{"compound": "trigonal Ti2Co3Ga intermetallic", "space_group": "P-3m1", "system": "(10-10) surface plane, 3.5 Å film", "method": "WC", "remark": "doubtful: it includes the strain energy of another functional's geometry", "γ_surf [J/m^2]": 2.74}
{"compound": "tetragonal zirconium aluminum molybdenum nitride (ZrAlMoN3)", "space_group": "I4mm", "method": "r²SCAN", "calculated E_g [eV]": 0.00}
{"compound": "ZrPtSSe3", "system": "In dopant on a Zr site (InZr) in a sheet, 1 in 6", "method": "GFN1-xTB (tight binding)", "calculated largest gap near E_F [eV]": 0.306, "calculated electronic gap between occupied and empty levels [eV]": 0.000}
{"compound": "tetragonal strontium nickel tin arsenide (Sr2Ni4SnAs3)", "space_group": "P-4m2", "method": "PBEsol", "D(E) averaged from about 0.4 eV below to about 0.4 eV above E_F [states/eV per atom]": 0.626}
{"compound": "cubic TaRuCoGa intermetallic", "space_group": "F-43m", "method": "MS-PBEl", "D(E) averaged from about 0.4 eV below to about 0.4 eV above E_F [states/eV per atom]": 0.364, "spin polarization ratio near the Fermi energy [%]": 96.02, "maximum local spin moment [Bohr magnetons]": 1.105}
{"compound": "tetragonal Ca2Mg5As3N2", "space_group": "I4/mmm", "system": "neutral Ca vacancy (VCa), 24-atom cell, from the pure elements", "method": "r²SCAN", "formation enthalpy [eV]": 5.29}
{"compound": "tetragonal Rb2NbO3F(100)", "space_group": "I4mm", "system": "10.0 Å film", "method": "r2SCAN+D3(BJ)", "calculated smallest valence-to-conduction band gap at the same k-point [eV]": 1.377}
{"compound": "tetragonal TaPO5", "space_group": "P4/nmm", "method": "r2SCAN+D3(BJ)", "calculated largest gap near E_F [eV]": 4.393, "calculated electronic gap between occupied and empty levels [eV]": 4.393}
{"compound": "orthorhombic ordered Na2AgP0.5Sb0.5", "space_group": "Amm2", "system": "Ge dopant on a Sb site (GeSb), 1 in 4", "method": "r2SCAN+D3(BJ)-ATM", "energy of substitution [eV]": 1.74}
{"compound": "tetragonal nickel indium phosphide (Ni8In2P)", "space_group": "P4/mmm", "system": "O dopant on a P site (OP), 1 in 4", "method": "r²SCAN", "D(E) averaged from about 0.4 eV below to about 0.4 eV above E_F [states/eV per atom]": 0.843}
{"compound": "tetragonal ordered CdS0.2Se0.8(100)", "space_group": "I-4m2", "system": "8.5 Å film", "method": "HISS", "calculated E_g [eV]": 2.63}
{"compound": "TaNb3As2P2", "space_group": "Cm", "method": "PET-OMat-S (machine-learned potential)", "enthalpy of formation [eV per atom]": -0.80}
{"compound": "orthorhombic BaCuGa2 intermetallic", "space_group": "Cmcm", "method": "MACE-MPA-0 (machine-learned potential)", "enthalpy of formation [eV per atom]": -0.35}
{"compound": "rhombohedral zirconium vanadium selenide (Zr2VSe6)", "space_group": "R-3", "system": "two-dimensional (2D) nanosheet, 1 layer", "method": "HISS", "remark": "doubtful", "electron affinity [eV]": 5.32}
{"compound": "trigonal Au2Zn3 intermetallic", "space_group": "P-3m1", "system": "(0001) surface plane, 10.6 Å film", "method": "r2SCAN+D3(BJ)", "remark": "doubtful", "electron work function [eV]": 4.39}
{"compound": "KCd4P3", "space_group": "R-3m", "system": "Ga substituting for Cd (3-fold site), 1 in 16", "method": "HSE06", "calculated electronic gap between occupied and empty levels [eV]": 0.000}